DFT (PBE) predicts that Sb2TiAlO6 (space group Pmm2) (on the lattice of Sb2TiFeO6) has a magnetization M of 0.1 μB/atom.